Computed values

When a neutral indium vacancy defect in Au3Ag2In (P-6m2) (24-atom cell, from the pure elements) is calculated with r2SCAN (remark: doubtful), the defect formation energy is -0.2 eV. When a (010)-oriented ZrMoN2 surface (Pnma) (4.5 Å film) is calculated with r2SCAN, the density of states within about 0.2 eV of the Fermi level is 0.576 states/eV per atom. When neutral antisite molybdenum on the hafnium sublattice (9-fold site) in Hf2TaMoSi2 (Pmc21) (24-atom cell, from the pure elements) is calculated with r2SCAN, the defect formation energy is 1.9 eV. We ran HSE06 on Sc6Cd5Si (Cmmm) and found that its density of states within about 0.4 eV of the Fermi level is 0.544 states/eV per atom. We ran LDA on a (100)-oriented V4Ru4Ni5 surface (I4/m) (13.8 Å film) (remark: doubtful: it includes the strain energy of another functional's geometry) and found that its surface energy is 3.5 J/m2. We ran r2SCAN on a titanium dopant on an aluminum site in chalcopyrite AgAlS2 (I-42d) (1 in 8) and found that its substitution energy is 0.1 eV. We ran PET-MAD-S 1.6 (machine-learned potential) on a (11-20)-oriented AuCuSn2 surface (R-3) (7.3 Å film) and found that its surface energy is 0.8 J/m2. When Ba2Sr2Bi2S (I4/mmm) is calculated with PBEsol, the energy of formation is -1.3 eV/atom.